{"compound": "Sr2Ir3O8", "space_group": "No. 12", "method": "r²SCAN", "ΔEf [eV per atom]": -1.6}
{"compound": "Mg2ZnSeS2", "space_group": "No. 36", "system": "Zn self-interstitial (Zn_i)", "method": "the study of a defect in DD-RSH-CAM (with r2SCAN's lattice and size correction)", "depth of the defect donor level below the conduction band edge (DD-RSH-CAM functional) [eV]": 1.49, "distance of the deepest charge transition level from the closer band edge, calculated with DD-RSH-CAM [eV]": 2.00}
{"compound": "CdIn4As4S", "space_group": "No. 160", "method": "HSE", "calculated VBM–CBM gap [eV]": 0.4}
{"compound": "SrThP2", "space_group": "No. 194", "method": "HSE", "calculated min. direct gap [eV]": 1.10}
{"compound": "La3Pd2Cu3", "space_group": "No. 63", "method": "r2SCAN+rVV10", "incompressibility [GPa]": 64}
{"compound": "CuBC4N4", "space_group": "No. 215", "method": "r²SCAN", "mean atomic volume [Å3/atom]": 16}
{"compound": "Zn5Te4Se", "space_group": "P3m1", "method": "G0W0 from r2SCAN (with r2SCAN's spin-orbit coupling added)", "calculated direct QP gap (G₀W₀+SOC) [eV]": 1.49, "calculated offset of the smallest direct gap above the band gap in G0W0 with SOC [eV]": 0.00}
{"compound": "Zr4InN2", "space_group": "No. 63", "system": "S in an interstitial position (S_i)", "method": "r²SCAN", "remark": "with the framework broken", "E_bind (single S interstitial) [eV]": -0.74}